Calculated properties

| compound | symmetry | case | functional | result |
|---|---|---|---|---|
| intermetallic Zr3Ta3AlIr | R3, no. 146 | 1 + 1 superlattice | MACE-MPA-0 (machine-learned potential) | compression modulus 151 GPa |
| Cs2MoI6 (cesium molybdenum iodide) | P-3m1, no. 164 | - | PBEsol | E_f -1.01 eV atom⁻¹ |